compound, space group, case, functional, remark, result
NiSi2, Fm-3m, "fluorite-type structure, in shear on (111) along [11-2], other stresses relaxed", DFT (r2SCAN), this method missed its lab check, ideal shear strength (first peak of the true stress) 13.8 GPa; ratio of the ideal strength to the shear modulus 0.335
Be, "P6₃/mmc, no. 194", "shear plane (101̄0), shear direction [1̄21̄0], remaining stresses zero", DFT (r2SCAN), this method missed its lab check, ideal shear strength (first peak of the true stress) 14.4 GPa; ratio of the ideal strength to the shear modulus 0.098
Ru, "Fm3̄m, no. 225", "shear plane (001), shear direction [110], remaining stresses zero", DFT (PBEsol), the same calculation in r2SCAN missed its lab check; in r2SCAN an instability sets in before the peak, ideal shear strength (first peak of the true stress) 38.0 GPa
Ge, Fd-3m, "ordered alloy with Ga on 1 of 16 Ge sites, neutral Ge15Ga cell of symmetry F-43m, in shear on (111) along [11-2], other stresses relaxed", DFT (PBEsol), not checked against measurements; earlier instabilities weren't tested, ideal shear strength (first peak of the true stress) 4.74 GPa; engineering shear strain at the peak stress 24.5 %; change in the ideal shear strength from the pure host's 0.2 %
Si₂N₂O, "Cmc2₁, no. 36", "sinoite, axes with c < b < a, shearing (001) in [110], with the rest of the stress tensor relaxed", HSE06 on r2SCAN geometries, the same calculation in r2SCAN missed its lab check, ideal shear strength (estimated at r2SCAN's peak strain) 18.8 GPa
Ga₂O₃, "R3̄c, no. 167", "corundum prototype, shear system (0001)[1̄100], all other strains free to relax", DFT (PBEsol), the same calculation in r2SCAN missed its lab check; in r2SCAN an instability sets in before the peak, ideal shear strength (first peak of the true stress) 12.7 GPa
Mo5Si3, I4/mcm, "W5Si3-type structure, in shear on (010) along [001], other stresses relaxed", DFT (PBEsol), the same calculation in r2SCAN missed its lab check, ideal shear strength (first peak of the true stress) 16.8 GPa
Al₃Sc, "Pm3̄m, no. 221", "L12 structure, shear along [112̄] on (111) at a constant negative pressure of −2 GPa, other stresses relaxed, stress and strain taken relative to the hydrostatic state", RPBE, not checked against measurements, ideal shear strength (first peak of the true stress) 5.41 GPa; engineering shear strain at the peak stress 21 %